Simulation summary

In3Sn3GaBi intermetallic in Pmm2 by GAM → optical reflectivity at a wavelength of 589 nm 88.80 %, 589 nm refractive index 1.387, optical extinction coefficient at a wavelength of 589 nm 6.620, 193 nm refractive index 0.145, optical extinction coefficient at a wavelength of 193 nm 1.972
Ir3RhAl6 intermetallic in P3m1, Va_Al[0] center (site 1 of 6), 30 atoms/cell by DFT (r2SCAN) (remark: doubtful: the result may have an error that comes from the set-up or the analysis) → mean outward NN displacement Δr around the defect -0.018 Å
TaPd5Zn4 intermetallic in P4/mmm, (110) surface plane, t_film = 8.0 Å by HSEsol → calculated energy band gap 0.00 eV
trirutile nickel tantalate, Cr_Ni center, 1 out of 4 by DFT (PBEsol) → total magnetic moment per cell 8.094 μB
BeSnSb2, (110) film, about 11 Å thick (on the ordered crystal's own axes), with P for the outermost Sb by DFT (PBEsol) → conduction band minimum below the vacuum level 4.77 eV
Sc6Rh5Ge in Immm by DFT-LDA (remark: doubtful: it includes the strain energy of another functional's geometry) → formation energy from the elements -0.97 eV per atom
NbTeBr3 in P2/c, As substituting for Te, 1 in 8 by DSH → calculated max. energy gap near E_F 1.512 eV, calculated energy gap between occupied and unoccupied states 1.512 eV, total magnetic moment per cell 1 μB, max. atomic spin moment m_s 0.451 μB
Pb4CdS5 (lead cadmium sulfide) in Immm, (100) surface plane, t_film = 8.2 Å by DFT (PBEsol) (remark: doubtful: the cells may differ in a second way, such as a distortion that only some of them made, so their differences needn't come from the stated change) → conduction band minimum below the vacuum level 3.50 eV